Simulation summary

K2MnS2 in Ibam, uniaxially strained by -1.6% along [100]; DFT (PBEsol); net moment 1.00 μB/atom